Calculated properties

Task: estimate the DFT-PBEsol result for Ge5C7 in Cm (-1.2% biaxial strain in the (001) plane) (remark: doubtful).
Answer: total energy per atom referenced to zero strain 2.876 meV per atom

Q: What does MACE-MPA-0 (machine-learned potential) give for RbKMoCl4Br2 in C2 (uniaxially strained by +2.4% along [001])?
A: The total energy per atom referenced to zero strain is 0.691 meV per atom and the uniaxial stress σ (positive in tension) is 0.270 GPa.

Q: What does DFT (LDA) give for H5NCl2 in Imm2 (applied [010]–[001] shear of +5.4%)?
A: The total energy per atom referenced to zero strain is 0.271 meV per atom and the shear stress component is 0.137 GPa.

Task: estimate the DFT-PBEsol result for LaAgSeSO8 in P3m1 (biaxially strained by +1.2% in the (0001) plane).
Answer: total energy per atom referenced to zero strain 1.101 meV per atom and mean in-plane stress (negative in compression) 1.031 GPa

Q: What does SevenNet-0 (machine-learned potential) give for TaW4MoAs6 in P3m1 (+1.6% strain along the [0001] axis, no transverse cell relaxation)?
A: The total energy per atom referenced to zero strain is 6.294 meV per atom and the uniaxial stress σ (positive in tension) is 6.942 GPa.

Q: What does SevenNet-l3i5 (machine-learned potential) give for VFeCoGa in F-43m (uniaxially strained by -0.8% along [001])?
A: The total energy per atom referenced to zero strain is 0.106 meV per atom and the uniaxial stress σ (positive in tension) is -0.370 GPa.

Task: estimate the PET-OMat-S (machine-learned potential) result for Ba6Se4S in C2/m (biaxially strained by -2% in the (100) plane).
Answer: total energy per atom referenced to zero strain 5.095 meV per atom and mean in-plane stress (negative in compression) -1.046 GPa

Task: estimate the PET-OMAD-S (machine-learned potential) result for ordered NiGe0.5Si0.5 in P21/m ((001) plane strained biaxially by +2%, remaining dimensions unchanged).
Answer: total energy per atom referenced to zero strain 11.45 meV per atom and mean in-plane stress (negative in compression) 6.973 GPa

Q: What does PET-OMat-S (machine-learned potential) give for NiB4 in R-3m (biaxially strained by +0.8% in the (0001) plane)?
A: The total energy per atom referenced to zero strain is 1.189 meV per atom and the mean in-plane stress (negative in compression) is 3.257 GPa.

Task: estimate the r2SCAN+SOC result for TiRh7 in Fm-3m ((110) plane strained biaxially by +2%, remaining dimensions unchanged).
Answer: total energy per atom referenced to zero strain 21.02 meV per atom and mean in-plane stress (negative in compression) 11.57 GPa

Q: What does PBEsol+D3(BJ) give for ordered Cd0.5Hg0.5S0.5Se0.5 in P3m1 (biaxially strained by -1.6% in the (0001) plane)?
A: The total energy per atom referenced to zero strain is 3.269 meV per atom and the mean in-plane stress (negative in compression) is -1.236 GPa.

Task: estimate the PET-OMAD-S (machine-learned potential) result for alpha-lithium nitride (biaxially strained by -1% in the (0001) plane).
Answer: total energy per atom referenced to zero strain 1.081 meV per atom and mean in-plane stress (negative in compression) -1.662 GPa

Task: estimate the DFT (LDA) result for HgZnSSe in R3m (-1.5% biaxial strain in the (0001) plane).
Answer: total energy per atom referenced to zero strain 3.267 meV per atom and mean in-plane stress (negative in compression) -1.531 GPa

Task: estimate the PET-OMat-S (machine-learned potential) result for MnRhCoGe in F-43m (uniaxially strained by +1% along [111]).
Answer: total energy per atom referenced to zero strain 0.896 meV per atom and uniaxial stress σ (positive in tension) 2.210 GPa

Q: What does PET-MAD-S 1.6 (machine-learned potential) give for Ag3NO3Se in R3c (uniaxially strained by +1.5% along [1-100])?
A: The total energy per atom referenced to zero strain is 0.144 meV per atom and the uniaxial stress σ (positive in tension) is 0.255 GPa.

Q: What does PET-OMat-S+D3(BJ) (machine-learned potential) give for RuO4 (ruthenium tetroxide) in C2/c (biaxially strained by -2% in the (001) plane)?
A: The total energy per atom referenced to zero strain is 1.285 meV per atom and the mean in-plane stress (negative in compression) is -0.726 GPa.

Task: estimate the DFT-PBEsol result for MgZnCo4S8 in F-43m (-3% biaxial strain in the (111) plane).
Answer: total energy per atom referenced to zero strain 19.69 meV per atom and mean in-plane stress (negative in compression) -6.646 GPa

Q: What does PET-MAD-S 1.6 (machine-learned potential) give for tetragonal YNbO4 in I41/a (+1% biaxial strain in the (001) plane)?
A: The total energy per atom referenced to zero strain is 2.425 meV per atom and the mean in-plane stress (negative in compression) is 3.073 GPa.

Task: estimate the PET-MAD-S 1.6 (machine-learned potential) result for BaZrAs2 in P63/mmc (biaxially strained by -0.5% in the (10-10) plane).
Answer: total energy per atom referenced to zero strain 0.518 meV per atom and mean in-plane stress (negative in compression) -0.651 GPa

Q: What does DFT-r2SCAN give for PbGeSeO6 in P312 (uniaxially strained by +1.5% along [0001])?
A: The total energy per atom referenced to zero strain is 0.906 meV per atom and the uniaxial stress σ (positive in tension) is 1.874 GPa.

Task: estimate the DFT-r2SCAN result for BaCuZn2 in Cmcm (biaxially strained by +2% in the (100) plane).
Answer: total energy per atom referenced to zero strain 4.317 meV per atom and mean in-plane stress (negative in compression) 1.492 GPa

Q: What does rev-vdW-DF2 give for Ti2Sn3S5Se5 in Cm (+4.5% biaxial strain in the (001) plane)?
A: The total energy per atom referenced to zero strain is 32.49 meV per atom and the mean in-plane stress (negative in compression) is 4.678 GPa.

Q: What does PET-OMAD-S (machine-learned potential) give for Nb2V3Mo in R-3m ((0001) plane strained biaxially by -3%, remaining dimensions unchanged)?
A: The total energy per atom referenced to zero strain is 33.52 meV per atom and the mean in-plane stress (negative in compression) is -12.69 GPa.

Q: What does EAM (force field) give for ZrCuAl in Imma (uniaxially strained by -3% along [010])?
A: The total energy per atom referenced to zero strain is 4.289 meV per atom and the uniaxial stress σ (positive in tension) is -2.837 GPa.